Computed values

rhombohedral Ge1 Hf1 Mg2 O6 [R3], ordered R3 structure with 100% unlike-atom pairs by SCAN (remark: doubtful: it includes the strain energy of another functional's geometry) → energy relative to the R3 order with 46% unlike pairs -2.041 meV/atom